compound & case & method & remark & result \\
\hline
amorphous Ta2O5 with 4.7 OH per nm² & reaction [C2H5O]* + Hf(NMe2)4 → NMe2* + [C2H5O]Hf(NMe2)3 (Hf(NMe2)4 = tetrakis(dimethylamido)hafnium) at a full inhibitor layer of ethanol (bound by EtOH + OH* → C2H5O* + H2O; 4.7 per nm²), less one molecule per cell,, 1.27 nm² cell & rev-vdW-DF2//r²SCAN+rVV10 & not checked against measurements; one patch of a glass that a learned potential made; the slab has a lower form & reaction energy between isolated reactants and isolated products -0.15 eV \\
the reaction CNH* → NH* + C* on Al/Sc-terminated Al3Sc(111) & - & rev-vdW-DF2 & not checked against measurements; an adsorbed atom has sunk below the surface & reaction energy E$_{rxn}$, non-interacting separate adsorbates -1.79 eV \\
Rh(CH$_3$CH(CH$_2$)CH$_3$)(CO)$_2$* → Rh(CO)$_2$* + CH$_3$CH(CH$_2$)CH$_3$* on the Al/Rh-terminated RhAl(110) surface & - & rev-vdW-DF2 & this method puts whole depositions too far uphill & reaction energy E$_{rxn}$, non-interacting separate adsorbates -0.25 eV \\
bond scission of adsorbed CH$_2$CC that gives CHCC* and H* on tungsten (110) & - & rev-vdW-DF2 & not checked against measurements & reaction energy E$_{rxn}$, non-interacting separate adsorbates -0.29 eV \\
otherwise saturated H/Si(110) surface & reaction SiH2CH3* + H* → SiH2* + CH4(g) (elimination from an adsorbed fragment; the group's CH3 leaves with the other site's H) at two bonded surface atoms (Ge-SiH2CH3 and Ge-H), 1.25 nm² cell & HSE06-D3(BJ)//r²SCAN+rVV10 & not checked against measurements & reaction energy (to the separated products, at the best site found) 1.40 eV \\
hydroxylated m-ZrO$_2$(-111) with 4.5 bridging OH/nm² & reaction Zr(NMe2)4 → Zr(NMe2)3* + NMe2* (Zr(NMe2)4 = tetrakis(dimethylamido)zirconium) at a full inhibitor layer of (dimethylamino)trimethylsilane (bound by SiMe3(NMe2) + H* → SiC3H9* + C2H7N; 3.0 per nm²), 1.33 nm² cell & ωB97M-V//r²SCAN+rVV10 & not checked against measurements; other bonds change too & ΔE$_r$ for forming the adsorbed products from the non-interacting reactants 0.71 eV \\
surface reaction AlH$_3$Cl(ads) + MoO$_2$Cl(ads) → MoHO$_2$Cl(ads) + AlH$_2$Cl(ads) on Mo(110) & - & RPBE//rev-vdW-DF2 & this method puts whole depositions too far uphill; a bond is so stretched that an adsorbate may be little more than its pieces & reaction energy E$_{rxn}$, non-interacting separate adsorbates -0.50 eV \\
amorphous WO3 with 4.1 OH per nm² (a model of tungsten's native oxide) & reaction O-H* + Mo(NtBu)2(NMe2)2 → O-Mo(NtBu)2(NMe2)* + HNMe2 (Mo(NtBu)2(NMe2)2 = bis(tert-butylimido)bis(dimethylamido)molybdenum), 1.46 nm² cell & r²SCAN+rVV10 & not checked against measurements; a structure isn't fully relaxed; one patch of a glass that a learned potential made; other bonds change too; the product isn't quite the equation's & ΔE$_r$ for forming the adsorbed products from the non-interacting reactants -3.22 eV \\
*SiH$_3$Br → *SiH$_2$Br + *H on Mo$_5$Si$_3$(110) (Si-terminated) & - & r²SCAN+rVV10//rev-vdW-DF2 & not checked against measurements & reaction energy E$_{rxn}$, non-interacting separate adsorbates -0.76 eV \\
the reaction SiIOC(CH3)(CHC(CH3)(O))* → acac* + SiI* on Si-terminated NiSi2(111) & acac: acetylacetonate & RPBE//rev-vdW-DF2 & not checked against measurements & reaction energy E$_{rxn}$, non-interacting separate adsorbates 0.27 eV \\
step with initial state cyclo[C(C(CH$_2$)(CH$_3$))CHCHC(CH$_3$)CHCH]* and final state cyclo[C(C(CH$_2$)$_2$)CHCHC(CH$_3$)CHCH]* + H* on Ru (10-15) & - & rev-vdW-DF2 & not checked against measurements & reaction energy E$_{rxn}$, non-interacting separate adsorbates -0.36 eV \\
the reaction CH3CH(CH3)NC(CH3)O* → CH3C(CH3)NC(CH3)O* + H* on Cu(111) & - & r²SCAN+rVV10//rev-vdW-DF2 & not checked against measurements & reaction energy E$_{rxn}$, non-interacting separate adsorbates 0.76 eV \\
*Al(CH$_3$)$_2$ClI → *Al(CH$_3$)$_2$I + *Cl on Al$_3$Ti(110) (Al-terminated) & - & optB88-vdW//rev-vdW-DF2 & this method puts whole depositions too far uphill; an adsorbate has partly split & reaction energy E$_{rxn}$, non-interacting separate adsorbates 0.12 eV \\
non-crystalline TiO$_2$ with 4.1 surface OH groups per square nanometer & reaction O-H* + HfCl4 → O-HfCl3* + HCl at a full inhibitor layer of 3-hexyne (bound by hexyne + H* → C6H11*; 2.7 per nm²), less one molecule per cell,, 1.46 nm² cell & HSE06-D3(BJ)//r²SCAN+rVV10 & not checked against measurements; one patch of a glass that a learned potential made & ΔE$_r$ for forming the adsorbed products from the non-interacting reactants -1.39 eV \\
clean, unfunctionalized surface of amorphous Al$_2$O$_3$ & reaction HfCl4 → HfCl3* + Cl* at a full inhibitor layer of (dimethylamino)trimethylsilane (bound by SiMe3(NMe2) → SiC4H12N* + CH3*; 0.9 per nm²), 1.11 nm² cell & HSE06-D3(BJ)//r²SCAN+rVV10 & not checked against measurements; in the adsorbed product the ligand only bridges to the surface; one patch of a glass that a learned potential made & ΔE$_r$ for forming the adsorbed products from the non-interacting reactants -1.97 eV \\
hydroxylated hexagonal La$_2$O$_3$(0001) (10.0 OH/nm²) & reaction O-H* + SiMe3(NMe2) → O-SiMe3* + HNMe2 (SiMe3(NMe2) = (dimethylamino)trimethylsilane), 1.20 nm² cell & optB88-vdW//r²SCAN+rVV10 & not checked against measurements; the slab has a lower form; the surface has many forms, and lower ones may exist & ΔE$_r$ for forming the adsorbed products from the non-interacting reactants -1.87 eV; reaction energy between isolated reactants and isolated products -1.14 eV; ΔE$_{des}$ (gaseous product) 0.73 eV \\
the reaction AlH(N(CH3)2)* → Al(N(CH3)2)* + H* on Al/Ni-terminated NiAl(110) & - & RPBE//rev-vdW-DF2 & this method puts whole depositions too far uphill & reaction energy E$_{rxn}$, non-interacting separate adsorbates -0.27 eV \\
AlN(0001) fully covered by NH$_2$ and NH$_3$ in a 3:1 ratio, one per top Al site & reaction N-H* + Ru(C6H6)(chd) → N-Ru(C6H6)(chd·H)* (Ru(C6H6)(chd) = (benzene)(1,3-cyclohexadiene)ruthenium), 1.00 nm² cell & rev-vdW-DF2//r²SCAN+rVV10 & not checked against measurements; includes a surface proton's move; the polar slab has an unscreened field & ΔE$_r$ for forming the adsorbed products from the non-interacting reactants, with the surface annealed 0.86 eV \\
CH$_3$N* → CH$_2$N* + H* step on the Si-terminated IrSi(011) slab (axes b < a < c) & - & r²SCAN+rVV10//rev-vdW-DF2 & not checked against measurements & reaction energy E$_{rxn}$, non-interacting separate adsorbates -0.12 eV \\
Ta(NH$_2$)Cl$_2$* dissociation to Ta(NH$_2$)Cl* + Cl* over ε-TaN(10-11) with N termination & - & r²SCAN+rVV10//rev-vdW-DF2 & this method puts whole depositions too far uphill & reaction energy E$_{rxn}$, non-interacting separate adsorbates -0.54 eV \\
bond scission of adsorbed AlH$_2$Cl that gives AlH$_2$* and Cl* on iridium (111) & - & rev-vdW-DF2 & this method puts whole depositions too far uphill; a bond is so stretched that an adsorbate may be little more than its pieces & reaction energy E$_{rxn}$, non-interacting separate adsorbates 1.05 eV \\
*CH$_3$CHCH$_2$ → *CH$_2$CHCH$_2$ + *H on CoSi$_2$(111) (Si-terminated) & - & rev-vdW-DF2 & not checked against measurements & reaction energy E$_{rxn}$, non-interacting separate adsorbates -0.09 eV \\
reaction NbHCp2* → NbCp2* + H* on Si-terminated NbSi2(10-12) & - & optB88-vdW//rev-vdW-DF2 & this method puts whole depositions too far uphill & reaction energy E$_{rxn}$, non-interacting separate adsorbates 0.14 eV \\
transfer of one nitrogen atom from adsorbed MoNCl$_2$ to the Mo/N-terminated β-Mo$_2$N(001) surface to leave adsorbed MoCl$_2$ & - & optB88-vdW//rev-vdW-DF2 & this method puts whole depositions too far uphill & reaction energy E$_{rxn}$, non-interacting separate adsorbates -0.11 eV \\